When NbSn2S6 (space group C2/m) is calculated with rVV10, the volume is 23 Å³/atom.

We ran GGA-PBEsol on a neutral silver vacancy (VAg) (site 4 of 4) in Ag4Al3 (space group P1) (in the aluminum-rich limit, using a cell of 28 atoms) and found that its formation energy is 0.7 eV.

When Hf3TiC2N2 (space group C2/m) is calculated with GGA-PBEsol, the density of states within about 0.4 eV of the Fermi level is 0.260 states/eV per atom.

We ran MS0 on Se substituting for S (site 1 of 4) in ZrTaMo2S8 (space group P-6m2) (1 in 32) (remark: doubtful: it includes the strain energy of another functional's geometry) and found that its substitution energy is 0.5 eV.

We ran GGA-PBEsol on a substitutional indium impurity at the phosphorus site (InP) in chalcopyrite-type CuPN2 (site fraction 1/8) and found that its calculated widest gap near the Fermi level is 1.678 eV and its calculated gap between filled and empty levels is 0.000 eV.

We ran GGA-PBEsol on a (10-10)-oriented surface of MgScCu2 (space group P63/mmc) (film 7.6 angstroms in thickness) and found that its work function is 3.8 eV.

We ran WC on a (100)-oriented surface of BeCN2 (space group I-4m2) (film 8.9 angstroms in thickness) and found that its electron affinity is 2.1 eV.

When Rh2Ga2Ge (space group P-3m1) is calculated with GGA-PBEsol, the formation energy is -0.5 eV/atom.

When a substitutional yttrium impurity at the scandium site (YSc) in ScPdNi4 (space group F-43m) (site fraction 1/4) is calculated with r²SCAN, the substitution energy is 0.4 eV.

When a (110)-oriented surface of Ba5Ga2Bi5 (space group C2/m) (film 9.0 angstroms in thickness) is calculated with DFT-LDA, the work function is 2.6 eV.

When a neutral nickel vacancy (VNi) in MgNi (space group P63/mmc) (supercell of 36 atoms) is calculated with r2SCAN+rVV10, the density of states within about 0.4 eV of the Fermi level is 0.691 states/eV per atom.

When a neutral hafnium vacancy (VHf) (site 1 of 2) in ScIn2Hf4N7 (space group C2/m) (supercell of 28 atoms) is calculated with HSE, the density of states within about 0.4 eV of the Fermi level is 0.136 states/eV per atom.

We ran optB88-vdW on a neutral Ca-on-Sn antisite in Ca2ZnSn (space group P4/mmm) (32-atom cell, from the pure elements) (remark: doubtful: it includes the strain energy of another functional's geometry) and found that its formation energy is 1.7 eV.

When a neutral selenium vacancy (VSe) in Al2S2Se (space group I41md) (relative to the pure elements, supercell of 40 atoms) is calculated with PET-OMat-S (machine-learned potential), the formation energy is 3.0 eV.

We ran r2SCAN+SOC on a substitutional tin impurity at the silicon site (SnSi) (site 1 of 2) in La2PtAl6Si4 (space group R-3m) (site fraction 1/16) (remark: doubtful: it includes the strain energy of another functional's geometry) and found that its substitution energy is 0.6 eV.

We ran MS0 on a substitutional aluminum impurity at the nitrogen site (AlN) in copper(I) tetracyanoborate (CuBC4N4) (space group P-43m) (site fraction 1/16) and found that its net spin moment of the cell is 2 μB and its largest spin moment on one atom is 0.779 μB.

We ran HSE on the (100) surface of ScIn4N5 (space group I4/m) (10.9 Å film) and found that its calculated band gap is 0.6 eV.

When the (101) surface of Zr2Sn (space group I4/mcm) (4.4 Å film) is calculated with PET-OMat-S (machine-learned potential), the surface energy is 1.3 J/m2.

When a substitutional sodium impurity at the zirconium site (NaZr) (site 1 of 2) in Hf3Zr4TaN8 (space group R-3m) (site fraction 1/8) is calculated with HSEsol, the density of states within about 0.4 eV of the Fermi level is 0.235 states/eV per atom.

We ran r2SCAN+SOC on ZrNbW2N4 (space group P-6m2) and found that its density of states within about 0.4 eV of the Fermi level is 0.261 states/eV per atom.

We ran r²SCAN on W5Ag3 (space group Immm) and found that its formation energy is 0.7 eV/atom.

When the (010) surface of Cd5S2Se2Te (space group Cm) (4.3 Å film) is calculated with PET-OMAD-S (machine-learned potential), the surface energy is 0.3 J/m2.

We ran r²SCAN on a substitutional rhodium impurity at the magnesium site (RhMg) in wurtzite magnesium telluride (site fraction 1/18) (remark: doubtful) and found that its calculated widest gap near the Fermi level is 1.437 eV. Experimentally, undoped MgTe (β, wurtzite, P63mc) has a band gap of 3.49 eV (direct).

We ran DFT-LDA on a neutral native sulfur interstitial (S_i) in barium sulfide (BaS) (space group R-3m) (+0.8% biaxial strain in the (111) plane, 32-atom supercell) and found that its calculated widest gap near the Fermi level is 1.895 eV and its calculated gap between filled and empty levels is 1.895 eV. Experimentally, undoped BaS (rock salt, Fm-3m) has a band gap of 3.8 eV.

When a substitutional indium impurity at the iridium site (InIr) in L12 TaIr3 (space group Pm-3m) (site fraction 1/24) is calculated with GGA-PBEsol, the density of states within about 0.4 eV of the Fermi level is 0.386 states/eV per atom.

We ran MS0 on a neutral sulfur vacancy (VS) (site 2 of 3) in Na5InS4 (space group P21/m) (relative to the pure elements, supercell of 40 atoms) (remark: doubtful: it includes the strain energy of another functional's geometry) and found that its formation energy is 2.8 eV.

When americium(III) chloride (AmCl3) (space group P63/m) is calculated with r2SCAN+SOC (remark: doubtful), the density of states within about 0.2 eV of the Fermi level is 0.923 states/eV per atom.

When a (010)-oriented surface of dicalcium manganate (Ca2MnO4) (space group Pbam) (film 13.9 angstroms in thickness) is calculated with PBEsol+U (remark: doubtful: it includes the strain energy of another functional's geometry), the surface energy is 1.8 J/m2.

When a (110)-oriented surface of Ga2SnTe (space group I-42d) (film 6.5 angstroms in thickness) is calculated with DFT-LDA (remark: doubtful: it includes the strain energy of another functional's geometry), the surface energy is 0.6 J/m2.

We ran MACE-MPA-0 (machine-learned potential) on Zn substituting for Cu in Cu2CdSnSe2Te2 (space group Fmm2) (1 in 8) and found that its substitution energy is -0.5 eV.

We ran SevenNet-0 (machine-learned potential) on Nb5WMn4 (space group P4/mmm) and found that its lowest optical phonon at the zone centre (negative if imaginary) is 30.69 cm⁻¹.

We ran GGA-PBEsol on a (010)-oriented surface of Rb2TiF5 (space group Immm) (film 15.8 angstroms in thickness) and found that its surface energy is 0.4 J/m2.